{"compound": "3C-SiC", "space_group": "F-43m", "system": "Rh on C's site, charge +1, no free-carrier scattering, 1e20 defects/cm³", "method": "r²SCAN + T-matrix and Boltzmann transport", "remark": "this method missed its lab check on dopants that give free carriers; the defect's scattering is probably a little low", "mean phonon-defect scattering rate (2 THz) [ns⁻¹]": 2.3, "mean phonon-defect scattering rate (3 THz) [ns⁻¹]": 670, "mean phonon-defect scattering rate (4 THz) [ns⁻¹]": 40, "mean phonon-defect scattering rate (6 THz) [ns⁻¹]": 34, "mean phonon-defect scattering rate (8 THz) [ns⁻¹]": 97, "mean phonon-defect scattering rate (12 THz) [ns⁻¹]": 110}
{"compound": "β-Ga2O3", "system": "Ge(Ga) defect, tetrahedral Ga site, charge +1, no free-carrier scattering, 1e20 defects/cm³", "method": "HSE06 (partly with r²SCAN force constants) + T-matrix and Boltzmann transport", "remark": "the same calculation in r2SCAN missed its lab check on dopants that give free carriers; the defect's scattering is probably a little low", "mean phonon-defect scattering rate (1.5 THz) [ns⁻¹]": 0.26, "mean phonon-defect scattering rate (2 THz) [ns⁻¹]": 1.8, "mean phonon-defect scattering rate (3 THz) [ns⁻¹]": 6.7, "mean phonon-defect scattering rate (4 THz) [ns⁻¹]": 23, "mean phonon-defect scattering rate (6 THz) [ns⁻¹]": 18}
{"compound": "wurtzite ZnO", "space_group": "P63mc", "system": "Ge on Zn's site, charge +2, no free-carrier scattering, 1e20 defects/cm³", "method": "r²SCAN + T-matrix and Boltzmann transport", "remark": "this method missed its lab check on dopants that give free carriers; the defect's scattering is probably a little low; the longest shear waves are probably too slow", "mean phonon-defect scattering rate (0.5 THz) [ns⁻¹]": 0.017, "mean phonon-defect scattering rate (1 THz) [ns⁻¹]": 0.27}
{"compound": "wurtzite AlN", "system": "Mn(Al) defect, neutral, 4 unpaired electrons, 1e20 defects/cm³", "method": "r²SCAN + T-matrix and Boltzmann transport", "remark": "this method missed its lab check; leaves out scattering by the defect's spin or reorientation", "mean phonon-defect scattering rate (2 THz) [ns⁻¹]": 1.0, "mean phonon-defect scattering rate (3 THz) [ns⁻¹]": 6.9, "mean phonon-defect scattering rate (4 THz) [ns⁻¹]": 41, "mean phonon-defect scattering rate (6 THz) [ns⁻¹]": 210, "mean phonon-defect scattering rate (8 THz) [ns⁻¹]": 91, "mean phonon-defect scattering rate (12 THz) [ns⁻¹]": 75}
{"compound": "zinc-blende AlAs", "space_group": "F-43m", "system": "H(i) defect, charge -1, no free-carrier scattering, 1e20 defects/cm³", "method": "PBEsol (partly with r²SCAN force constants) + T-matrix and Boltzmann transport", "remark": "the same calculation in r2SCAN missed its lab check on dopants that give free carriers; the defect's scattering is probably a little low", "mean phonon-defect scattering rate (0.5 THz) [ns⁻¹]": 0.026, "mean phonon-defect scattering rate (1 THz) [ns⁻¹]": 0.60, "mean phonon-defect scattering rate (1.5 THz) [ns⁻¹]": 13, "mean phonon-defect scattering rate (2 THz) [ns⁻¹]": 88, "mean phonon-defect scattering rate (3 THz) [ns⁻¹]": 62, "mean phonon-defect scattering rate (4 THz) [ns⁻¹]": 54}
{"compound": "rhombohedral GaInZnO4", "space_group": "R3m", "system": "vanadium-on-Ga substitution, ordered model, charge +2, no free-carrier scattering, 1e20 defects/cm³", "method": "HSE06 (partly with r²SCAN force constants) + T-matrix and Boltzmann transport", "remark": "the same calculation in r2SCAN missed its lab check on dopants that give free carriers; the defect's scattering is probably a little low; the real, disordered material conducts heat much less well", "mean phonon-defect scattering rate (0.5 THz) [ns⁻¹]": 0.013, "mean phonon-defect scattering rate (1 THz) [ns⁻¹]": 0.18, "mean phonon-defect scattering rate (1.5 THz) [ns⁻¹]": 0.78, "mean phonon-defect scattering rate (2 THz) [ns⁻¹]": 2.5, "mean phonon-defect scattering rate (3 THz) [ns⁻¹]": 34, "mean phonon-defect scattering rate (4 THz) [ns⁻¹]": 42}
{"compound": "beta-Si3N4", "system": "V_N, 2c (on the threefold axis) N site, charge +1, no free-carrier scattering, 1e20 defects/cm³", "method": "HSE06 (partly with r²SCAN force constants) + T-matrix and Boltzmann transport", "remark": "the same calculation in r2SCAN missed its lab check on dopants that give free carriers; the defect's scattering is probably a little low; this method makes the pure crystal's conductivity far too high; a lower structure may have been missed; this charge state may not be the stable one", "mean phonon-defect scattering rate (2 THz) [ns⁻¹]": 0.84, "mean phonon-defect scattering rate (3 THz) [ns⁻¹]": 7.6, "mean phonon-defect scattering rate (4 THz) [ns⁻¹]": 87, "mean phonon-defect scattering rate (6 THz) [ns⁻¹]": 130, "mean phonon-defect scattering rate (8 THz) [ns⁻¹]": 110, "mean phonon-defect scattering rate (12 THz) [ns⁻¹]": 110}
{"compound": "cubic C", "space_group": "Fd-3m", "system": "As(C) defect, charge +1, no free-carrier scattering, 1e20 defects/cm³", "method": "PBEsol (partly with r²SCAN force constants) + T-matrix and Boltzmann transport", "remark": "the same calculation in r2SCAN missed its lab check on dopants that give free carriers; from a small supercell, whose images affect the defect strongly", "mean phonon-defect scattering rate (4 THz) [ns⁻¹]": 1.9, "mean phonon-defect scattering rate (6 THz) [ns⁻¹]": 20, "mean phonon-defect scattering rate (8 THz) [ns⁻¹]": 330, "mean phonon-defect scattering rate (12 THz) [ns⁻¹]": 130, "mean phonon-defect scattering rate (16 THz) [ns⁻¹]": 90, "mean phonon-defect scattering rate (24 THz) [ns⁻¹]": 84}
{"compound": "zinc-blende GeSi", "space_group": "F-43m", "system": "Fe(i) defect, ordered model, neutral, 2 unpaired electrons, 1e20 defects/cm³", "method": "PBEsol (partly with r²SCAN force constants) + T-matrix and Boltzmann transport", "remark": "the same calculation in r2SCAN missed its lab check; leaves out scattering by the defect's spin or reorientation; from a small supercell, whose images affect the defect strongly; the real, disordered material conducts heat much less well", "mean phonon-defect scattering rate (0.5 THz) [ns⁻¹]": 0.0097, "mean phonon-defect scattering rate (1 THz) [ns⁻¹]": 0.18, "mean phonon-defect scattering rate (1.5 THz) [ns⁻¹]": 1.3, "mean phonon-defect scattering rate (2 THz) [ns⁻¹]": 9.4, "mean phonon-defect scattering rate (3 THz) [ns⁻¹]": 37, "mean phonon-defect scattering rate (4 THz) [ns⁻¹]": 43}
{"compound": "diamond cubic Si", "system": "S(Si) defect, charge +2, no free-carrier scattering, 1e20 defects/cm³", "method": "HSE06 (partly with r²SCAN force constants) + T-matrix and Boltzmann transport", "remark": "the same calculation in r2SCAN missed its lab check on dopants that give free carriers; from a small supercell, whose images affect the defect strongly", "mean phonon-defect scattering rate (1 THz) [ns⁻¹]": 0.027, "mean phonon-defect scattering rate (1.5 THz) [ns⁻¹]": 0.15, "mean phonon-defect scattering rate (2 THz) [ns⁻¹]": 0.51, "mean phonon-defect scattering rate (3 THz) [ns⁻¹]": 3.8, "mean phonon-defect scattering rate (4 THz) [ns⁻¹]": 29, "mean phonon-defect scattering rate (6 THz) [ns⁻¹]": 33}
{"compound": "zinc-blende InP", "space_group": "F-43m", "system": "As on In's site, charge +2, no free-carrier scattering, 1e20 defects/cm³", "method": "HSE06 (partly with r²SCAN force constants) + T-matrix and Boltzmann transport", "remark": "the same calculation in r2SCAN missed its lab check on dopants that give free carriers; the defect's scattering is probably a little low", "mean phonon-defect scattering rate (0.5 THz) [ns⁻¹]": 0.014, "mean phonon-defect scattering rate (1 THz) [ns⁻¹]": 0.31, "mean phonon-defect scattering rate (1.5 THz) [ns⁻¹]": 4.7, "mean phonon-defect scattering rate (2 THz) [ns⁻¹]": 48, "mean phonon-defect scattering rate (3 THz) [ns⁻¹]": 83}